At the r²SCAN level, an O atom (bonded to 3 In and 1 Ga at 1.81 to 2.55 Å) in amorphous In-Ga mixed oxide with a molar In-to-Ga ratio of 3:1 (sample 1, generated by quenching, no defect introduced) (remark: such values missed their lab check; a learned potential made the glass) shows a quadrupole coupling C_Q of ¹⁷O of 4.03 MHz and a field-gradient asymmetry η of 0.70.
At the RPBE//rev-vdW-DF2 level, the elementary step SiBrCl2* → SiCl2* + Br* on Si-terminated MoSi2(10-11) (hexagonal phase) (remark: the surface itself rearranges) shows an activation barrier from the adsorbed reactant of 0.34 eV.
At the PBEsol level, polar orthorhombic (Pca2_1) HfO2, Gd on 6.25% of cation sites, Sc on 6.25% of cation sites, compensating O vacancies on 3.12% of O sites (stress-free, one Hf28Gd2Sc2O62 SQS, monodomain, 1 = long axis, 3 = polarization direction with fluorite as the nonpolar reference) (remark: not checked against measurements) shows an elastic constant C11 of 358 GPa, an elastic constant C22 of 366 GPa, an elastic constant C33 of 374 GPa, an elastic constant C23 of 128 GPa, an elastic constant C13 of 119 GPa and an elastic constant C12 of 144 GPa.
At the rev-vdW-DF2 level, the elementary step CHC* + * → C2* + H* on Rh(211) (remark: this method missed its lab check) shows an activation barrier from the adsorbed reactant of 1.05 eV.
According to HSE06, tetragonal P42/nmc Hf0.5Zr0.5O2 with Eu substituting 18.8% of the cation sites and charge-compensating vacancies on 4.69% of the O sites (0 GPa, Hf13Zr13Eu6O61 quasirandom supercell, single configuration) (remark: not checked against measurements; the tetragonal cell is distorted, and is tetragonal only on average; nearer to cubic than to tetragonal) has a shortest edge of the pseudocubic cell of 5.154 Å, a middle edge of the pseudocubic cell of 5.163 Å and a longest edge of the pseudocubic cell of 5.164 Å.
According to a collision-limit estimate on PBE0-D3(BJ), the gas-phase reaction GaMeCl2 → GaCl2 + Me (remark: not checked against measurements) has a log10 of an upper bound on the high-pressure rate constant in s⁻¹ (200 °C) of -16.0, a log10 of an upper bound on the high-pressure rate constant in s⁻¹ (300 °C) of -10.1 and a log10 of an upper bound on the high-pressure rate constant in s⁻¹ (400 °C) of -5.9.
According to ωB97M-V//r²SCAN+rVV10, (2,4-dimethylpentadienyl)(ethylcyclopentadienyl)ruthenium adsorbed on amorphous Si3N4 with 4.3 NH2 and 4.3 NH per nm² (coverage 0.86 per nm², intact) (remark: not checked against measurements; one small patch, and a learned potential made the glass; the surface is metastable, as it has a lower form) has an adsorption energy (negative if bound) of -1.09 eV.
According to rev-vdW-DF2//r²SCAN+rVV10, the reaction Hf(acac)3* + Hacac(g) → Hf(acac)4* + H* (on O) at a top Hf atom (originally bonded to 6 O) on bare monoclinic HfO2(-111) (1.31 nm² cell) (remark: not checked against measurements; a state may be metastable; crowded by its periodic images) has a reaction energy of the ligand's uptake of -0.50 eV.
According to r²SCAN, a Ga atom (bonded to 4 O; 3.86 Å from the defect) at an O vacancy (charge 0; the missing O was bonded to 2 Ga and 1 Zn; nearest metals Ga at 1.5 Å, Ga at 1.6 Å, Zn at 1.9 Å, Zn at 3.1 Å and Ga at 3.7 Å) in low-density non-crystalline InGaZnO4 (mass density 5.24 g/cm³) (remark: not checked against measurements; a learned potential made the glass; with the core hole its sign may differ) has an initial-state Ga 1s binding-energy shift (relative to its element's mean in the defect-free film) of 0.45 eV and an initial-state Ga 1s binding-energy shift (relative to the same atom without the defect) of 0.01 eV.
According to r²SCAN+rVV10, the reaction OH* + aniline → NHPh* + H2O on hydroxylated wurtzite ZnO(0001) (5.6 bridging OH/nm²) (in-plane cell area 1.08 nm²) (remark: not checked against measurements; the polar slab has an unscreened field) has a reaction energy (from the separated reactants to the adsorbed products) of -1.34 eV, a reaction energy (from the separated reactants to the separated products) of -0.31 eV and a desorption energy of the gaseous product of 1.03 eV.
At the r²SCAN with semicore states level, an O atom (bonded to 2 In and 1 Ga at 1.88 to 2.13 Å) in a-In–Ga–Zn–O with cation ratio In:Ga:Zn = 2:1:3 (sample 2, generated by quenching, no defect introduced) (remark: such values missed their lab check; a learned potential made the glass) shows a quadrupole coupling C_Q of ¹⁷O of 3.71 MHz.
At the PBEsol level, rutile-structured TiO2 with Al-for-Ti and F-for-O substitutions (1 and 1, respectively, per 8-f.u. supercell) (lowest-energy configuration found, (110) film coherently strained to IrO2, space group Cm, ideal rutile axes with a ≤ b, single domain at 0 K and constant strain) (remark: the same calculation in r2SCAN+rVV10 missed its lab check; the cell is polar, so this may be a frozen ferroelectric's response; r2SCAN+rVV10 missed a lab check of how strain shifts anatase's soft mode; undoped rutile TiO2 comes out much too soft) shows a polarization induced by 1 MV/cm (normal to the film, in the softer sense) of 8.00 μC/cm² and an energy density stored at 1 MV/cm (normal to the film, in the softer sense) of 3.92 J/cm³.
At the r²SCAN+rVV10 level, a (0001) slab in vacuum with 2 cation layers cleaved from bulk wurtzite AlN (space group P6_3mc) (2×2 surface unit cell, area 33 Å², 3 F⁻ added to the positively charged face and an equal number of H⁺ to the negatively charged face) (remark: not checked against measurements) shows an effective coordination number in cation layer 1 (counted from the polarization's positive face) of 3.8 and an effective coordination number in cation layer 2 (counted from the polarization's positive face) of 3.9.
At the ωB97X-D3(BJ) level, gaseous SnF4(PMe3)⁺ (doublet, cation of: tetrafluoro(trimethylphosphine)tin) shows a zero-point energy of 3.321 eV.
At the r²SCAN+rVV10//rev-vdW-DF2 level, splitting of AlH3(N(CH3)3)* into AlH3* and N(CH3)3* on the Al/Sc termination of Al3Sc(111) (remark: the same calculation in rev-vdW-DF2 missed its lab check; it probably has a faster way to split) shows an activation barrier from the adsorbed reactant of 0.76 eV and an energy of the transition state relative to the gas-phase reactant of -0.86 eV.
According to r²SCAN, an O atom (bonded to 1 In, 1 Ga and 1 Zn; to 2 In and 1 Ga without the defect; 2.38 Å from the defect) at an O vacancy (charge +2; the missing O was bonded to 3 In and 1 Zn; nearest metals In at 2.1 Å, Zn at 2.1 Å, In at 2.3 Å, In at 2.7 Å and In at 3.3 Å) in a-In–Ga–Zn–O with cation ratio In:Ga:Zn = 2:1:2 (remark: not checked against measurements; a learned potential made the glass; without the cell's charged background, about 0.2 eV higher per unit of positive charge; with the core hole its sign may differ) has an initial-state O 1s binding-energy shift (relative to its element's mean in the defect-free film) of -0.19 eV and an initial-state O 1s binding-energy shift (relative to the same atom without the defect) of 0.32 eV.